{"formula": "Y6Ge2PTe3", "sg": "C2/m", "xc": "r2SCAN+rVV10", "states at the Fermi level [per eV per atom]": 0.20}
{"formula": "NaGaCr4S8", "sg": "F-43m", "xc": "DFT (r2SCAN)", "band centre from the valence band top (filled shells, S 3p) [eV]": -2.59}
{"formula": "CoRh3", "sg": "Imm2", "xc": "DFT (r2SCAN)", "permittivity at 633 nm (ε1)": -20, "permittivity at 633 nm (ε2)": 39}
{"formula": "Pd2InF8", "sg": "C2/m", "xc": "r2SCAN+rVV10", "shear modulus [GPa]": 20.4, "Young's modulus [GPa]": 54.7, "Poisson ratio": 0.34, "density [g/cm³]": 5.46, "hydrostatic bulk modulus [GPa]": 48.9, "universal anisotropy index": 3.5}
{"formula": "CsMnI2Cl", "sg": "P4/mmm", "xc": "r2SCAN+U+rVV10", "energy above hull [meV/atom]": 48, "density [g/cm³]": 4.57, "formation energy with spin-orbit coupling [eV/atom]": -1.440}
{"formula": "C10S2Cl6", "sg": "Pc", "xc": "r2SCAN+rVV10", "hole mass (along c) [m_e]": 8.3, "hole mass (along b) [m_e]": 19, "hole mass (normal to the bc plane) [m_e]": 40}
{"formula": "Na5Co3F14", "sg": "P21/c", "xc": "r2SCAN+U", "effective density of valence states at 300 K [per cm³]": 9.4e+20, "distance to the next valence band of its spin [eV]": 0.00, "distance to the valence top of the other spin [eV]": 0.13}
{"formula": "Sr2MgHfS5", "sg": "Cmc2_1", "xc": "hybrid DFT (HSE06)", "calculated least direct gap [eV]": 2.36, "calculated band gap with spin-orbit coupling [eV]": 2.26, "calculated least direct gap with spin-orbit coupling [eV]": 2.35}
{"formula": "HfZr5Al3", "sg": "P6_3/mcm", "xc": "DFT (r2SCAN)", "states at Fermi level with spin-orbit coupling [per eV per atom]": 0.80, "cohesive energy with spin-orbit coupling [eV/atom]": 5.35}
{"formula": "ScCu9In2", "sg": "R-3m", "xc": "DFT (r2SCAN)", "interband ε2 (3 eV)": 8.9, "interband ε2 (5 eV)": 5.8}
{"formula": "Na6Ca3P4S16", "sg": "R3m", "xc": "DFT (r2SCAN)", "quadrupole coupling size (Ca) [MHz]": 2.79, "highest NQR line (Ca) [MHz]": 0.553}
{"formula": "Cm2SnI2", "sg": "P-3m1", "xc": "r2SCAN+rVV10 shifted to the HSE06 gap", "refractive index at 589 nm (across c)": 1.88, "refractive index at 589 nm (along c)": 3.09}
{"formula": "NbCoRhZn", "sg": "F-43m", "xc": "DFT (r2SCAN)", "absorption of a small sphere in water (400 to 700 nm) [μm²/μm³]": 7.6, "absorption of a small sphere in water (700 to 1350 nm) [μm²/μm³]": 3.3}
{"formula": "CrRuSb6", "sg": "C2/m", "xc": "r2SCAN+rVV10", "field gradient Vzz (Cr) [×10²¹ V/m²]": 2.26, "field gradient's asymmetry (Cr)": 0.26, "quadrupole coupling size (Cr) [MHz]": 8.18, "highest NQR line (Cr) [MHz]": 4.14, "field gradient Vzz (Ru) [×10²¹ V/m²]": 2.48, "field gradient's asymmetry (Ru)": 0.21}
{"formula": "Sc2CuAgSn2", "sg": "P3m1", "xc": "DFT (r2SCAN)", "nearest neighbours (Cu–Sn) [Å]": 2.67, "nearest neighbours (Ag–Sn) [Å]": 2.71, "nearest neighbours (Sc–Cu) [Å]": 2.84, "nearest neighbours (Sc–Ag) [Å]": 2.86}
{"formula": "Au5Zn6", "sg": "Immm", "xc": "DFT (r2SCAN)", "states at Fermi level with spin-orbit coupling [per eV per atom]": 0.27}